reaction 5 TiSi(s) + Si2Cl6(g) → 7/2 TiSi2(s) + 3/2 TiCl4(g) by rev-vdW-DF2 (remark: this method missed its lab check, putting depositions too far uphill) → reaction energy from total electronic energies -0.95 eV, Gibbs reaction energy at 200 °C, all gases at 1 bar each -1.47 eV, Gibbs reaction energy at 300 °C, all gases at 1 bar each -1.56 eV, Gibbs reaction energy at 400 °C, all gases at 1 bar each -1.65 eV
clean ruthenium (0001) surface, MoO2Cl2 adsorbed on a full inhibitor layer of butanethiol (bound by BuSH → C4H9S* + ½ H2; 5.7 per nm²), less one molecule per cell,, slab cell with a surface area of 1.57 nm² by transition-state theory on r2SCAN+rVV10 (remark: not checked against measurements; it binds more strongly between the inhibitors; the adsorbed precursor is ionized, so this holds only at about one per cell; with estimated vibrations) → Arrhenius activation energy for molecular desorption (400 °C) 0.84 eV, log10(A_des / s⁻¹) for molecular desorption at 400 °C 16.4, log10 k_des (k_des in s⁻¹) for desorption of the intact molecule at 250 °C 8.3, log10 k_des (k_des in s⁻¹) for desorption of the intact molecule at 400 °C 10.1, log10 k_des (k_des in s⁻¹) for desorption of the intact molecule at 550 °C 11.3
lanthanum-doped wurtzite AlN (16.7% of cation sites), (0001) film, in-plane biaxial strain -3%, a single quasi-random Al₄₀La₈N₄₈ configuration by r2SCAN+rVV10 → ECN(Al) 3.9, d_mean(Al), bond length 1.890 angstrom, ECN(La) 4.0, d_mean(La), bond length 2.312 angstrom, ECN(N) 3.5, d_mean(N), bond length 1.898 angstrom
reaction Mo(N(CH3)2)(NH2)* → Mo(N(CH3)2)(NH)* + H* on Mo/N-terminated β-Mo2N(001) by optB88-vdW//rev-vdW-DF2 (remark: the same calculation in rev-vdW-DF2 missed its lab check) → Ea from the adsorbed reactant 1.28 eV
gas-phase reaction SiF4 → SiF3 + F by ωB97M(2)//PBE0-D3(BJ) → reaction enthalpy ΔrH at T = 298 K 675.5 kJ/mol
gas-phase ion-pair formation e⁻ + NbEtCl4 → NbEtCl3⁺ + Cl⁻ + e⁻ by r2SCAN-D4//ωB97X-D3(BJ) (remark: not checked against measurements) → thermochemical onset at 0 K 6.87 eV
Ru(EtCp)2 adsorbed on bare cubic TaN(100), distorted, molecularly adsorbed at 0.65 per nm² by rev-vdW-DF2 (remark: the same calculation in r2SCAN+rVV10 missed its lab check; the thin slab distorts; the surface is metastable, as it has a lower form) → binding energy to the surface (negative if bound) -0.90 eV
a-In–Ga–Zn–O with cation ratio In:Ga:Zn = 2:3:1, O atom (bonded to 3 In at 2.08 to 2.18 Å), quenched structure 1, no defects by LAK on r2SCAN geometries (remark: such values missed their lab check; a learned potential made the glass) → NQCC C_Q for ¹⁷O -4.10 MHz